Computed values

compound  space group  case  method  remark  result
hydroxyl-terminated monoclinic HfO2(-111) with 2.3 terminal and 2.3 bridged OH per nm²  -  band of the Hf-O stretch of O bonded to two Hf (one mode per cell) at the reacting site after the step O-H* + O-HfCl3* → (O)2HfCl2* + HCl (earlier: HfCl4 binds at O-H and loses Cl as HCl), 1.3 nm² cell  r2SCAN+rVV10  such values missed their lab check in r2SCAN+rVV10; the product may have lower forms; less sure, as it couples to atoms that were held  harmonic vibrational wavenumber ν̃ 441 cm^-1; harmonic wavenumber with deuterium substituted for hydrogen 441 cm^-1
β-phase Si3N4 (0001) surface with areal densities of 6.0 NH2/nm² and 6.0 NH/nm²  -  band of the umbrella of CH3 bonded to O (2 modes per cell) at the reacting site after the step N-H* + Si(nPr)(OMe)3 → N-Si(nPr)(OMe)2* + MeOH, 1.5 nm² cell  DFT (PBEsol)  such values missed their lab check in r2SCAN+rVV10; the product may have lower forms  ω_harm (intensity-weighted mean) 1404 cm^-1
bare Mo(110)  -  band of the antisymmetric deformation of CH3 bonded to Al and Mo (the lower in wavenumber of 2 such; one mode per cell) at the reacting site after the step AlMe3 → AlMe2* + Me*, 1.1 nm² cell  rev-vdW-DF2  such values missed their lab check in r2SCAN+rVV10; the product may have lower forms  harmonic vibrational wavenumber ν̃ 1288 cm^-1
α-cristobalite SiO2(101) surface with 4.9 single silanol groups per nm²  -  band of the bend of OH bonded to Si (mixed with the Si-O stretch of OH bonded to Si; the higher in wavenumber of 2 such; one mode per cell) at the reacting site before the step O-HfCl3* + HCOOH → O-HfCl2(O2CH)* + HCl (earlier: HfCl4 binds at O-H and loses Cl as HCl), 1.6 nm² cell  rev-vdW-DF2  such values missed their lab check in r2SCAN+rVV10  harmonic vibrational wavenumber ν̃ 895 cm^-1
hexagonal GaN  -  V_Ga–Si_Ga pair, charge -2, C1 symmetry, local vibrational mode: the 6th highest of 6 found about its light atoms, in a phonon gap  r2SCAN meta-GGA  its lab check passed, but had no case like this; the defect has a further local mode, which wasn't calculated  ω_harm 402 cm^-1; ω_harm (defect ²⁸Si → ³⁰Si) 396 cm^-1
cubic Y2O3  -  H_i–Ge_Y pair, charge +2, C1 symmetry, local vibrational mode: the 2nd highest of 3 found about its light atoms, a bend or wag of H across its bond to O  RPBE at r2SCAN's lattice  -  ω_harm 959 cm^-1
diamond cubic Si  Fd-3m  C_i–S_Si pair, charge +1, Cs symmetry, local vibrational mode: the highest of 2  PBEsol at r2SCAN's lattice  -  ω_harm (64-site cell, 1 k-point) 858 cm^-1
adsorbate-free Ru(0001)  -  band of the bend of CH bonded to two C and Ru (mixed with the C-C stretch of CH bonded to two C and Ru; the 4th highest in wavenumber of 6 such; 2 modes per cell) at the reacting site after the step RuCp2 → C10H9Ru* + H* (RuCp2 dissociates at a C-H bond of a ring), 1.0 nm² cell  rev-vdW-DF2  such values missed their lab check in r2SCAN+rVV10; the product may have lower forms  ω_harm (intensity-weighted mean) 986 cm^-1
hydroxylated hexagonal La2O3(0001), with 10.0 OH per nm²  -  band of the bend of OH bonded to three La (the highest in wavenumber of 3 such; one mode per cell) at the reacting site after the step O-HfCl3* + H2O → O-HfCl2(OH)* + HCl (earlier: HfCl4 binds at O-H and loses Cl as HCl), 1.2 nm² cell  rev-vdW-DF2  such values missed their lab check in r2SCAN+rVV10; one of several forms of this termination; the product may have lower forms  harmonic vibrational wavenumber ν̃ 706 cm^-1
OH-terminated amorphous InGaZnO4 (6.9 OH nm⁻²)  -  band of the antisymmetric C-H stretch of CH3 bonded to C (mixed with the antisymmetric C-H stretch of CH2 bonded to C and Zn; 3 modes per cell) at the reacting site before the step O-H* + O-ZnEt* → (O)2Zn* + C2H6 (earlier: ZnEt2 binds at O-H and loses Et as C2H6), 1.2 nm² cell  DFT (PBEsol)  such values missed their lab check in r2SCAN+rVV10; one small patch, and a learned potential made the glass  ω_harm (intensity-weighted mean) 2998 cm^-1
hydroxylated α-Al2O3(0001), with 15.3 bridging OH per nm²  -  band of the O-H stretch of hydrogen-bonded OH bonded to two Al (the higher in wavenumber of 2 such; one mode per cell) at the reacting site after the step O-SiMe3* + ZnEt2 → O-ZnEt* + SiMe3Et (earlier: SiMe3(NMe2) binds at O-H and loses NMe2 as HNMe2), 1.4 nm² cell  DFT (PBEsol)  such values missed their lab check in r2SCAN+rVV10; another conformer than in r2SCAN+rVV10; the product may have lower forms  harmonic vibrational wavenumber ν̃ 3555 cm^-1
sphalerite ZnSe  -  H_i–V_Se pair, charge -1, C2v symmetry, local vibrational mode: the 2nd highest of 3, a bend or wag of H across its bonds to Zn and Zn  HSE06 at r2SCAN's lattice  the cell may be too small  ω_harm (64-site cell, 1 k-point) 648 cm^-1